DFT results

crystal  space group  system  theory  remark  result
sodium ruthenium lead oxide (NaRuPb2O6)  P21/c, No. 14  (0 0 1) face, slab thickness = 16.1 Å  r2SCAN meta-GGA  -  E_vac − E_F 4.50 eV
MgRh3In2 intermetallic  P-3m1, No. 164  (10-10) face, slab thickness = 11.6 Å  HSE06 hybrid DFT  doubtful: it includes the strain energy of another functional's geometry  surface energy σ 1.92 J/m²
Nb2CrFeRu2 intermetallic  C2/m, No. 12  -  r2SCAN meta-GGA  doubtful: it includes the strain energy of another functional's geometry  ΔE_mix vs. R-3m Nb2CrFe3 and R-3m Nb2CrRu3 -71.18 meV/atom
SrMgPd2 intermetallic  R-3m, No. 166  -  r2SCAN meta-GGA  -  lattice constant a 4.533 Å; cell length c 15.66 Å; density ρ 5.805 g/cm^3; average nearest-neighbour interatomic distance 2.785 Å; minimum nearest-neighbour distance 2.669 Å
V2W2CN3  Fmm2  P substituting for N (next to 4 V and 2 W), 1 in 9  DFT-LDA  -  DOS within ~0.4 eV of E_F 0.289 states/eV per atom
(1 0 0)-oriented In2BPAs2 surface  Imm2, No. 44  slab thickness = 7.6 Å  r2SCAN meta-GGA  -  CBM depth below vacuum 4.41 eV
potassium iron molybdenum oxide (KFeMo2O8)  P-3, No. 147  neutral V_Mo center, 36-atom cell, μ_i = μ_i(pure element)  r2SCAN meta-GGA  doubtful: two programs disagree under PBEsol  E_f 11.44 eV
InAl3BAs5  R3m  (11-20) surface, 3.9 Å film  DFT-LDA  doubtful: it includes the strain energy of another functional's geometry  surface energy σ 0.55 J/m²
potassium lithium manganese chloride (KLiMnCl6)  P312, No. 149  (11-20) face, slab thickness = 12.5 Å  HSE06 hybrid DFT  doubtful: the cell's symmetry or starting geometry may have kept it from a lower structure  surface energy σ 0.26 J/m²
tungsten ruthenium boride (WRuB4)  P-6m2, No. 187  Hf_W center, 1 in every 4 substituted  HSE06 hybrid DFT  doubtful: it includes the strain energy of another functional's geometry  ΔE_sub 1.28 eV
Fe2Co3  R-3m  (10-11) surface, 8.5 Å film  BEEF-vdW  not the ground state  E_vac − E_F 4.68 eV
Ba6Mg7 intermetallic  R-3m, No. 166  neutral V_Ba center (15-fold site), periodic cell with 26 atoms  r2SCAN meta-GGA  -  average outward relaxation of the first-neighbor shell around the defect 0.038 Å; largest displacement of a host atom 0.158 Å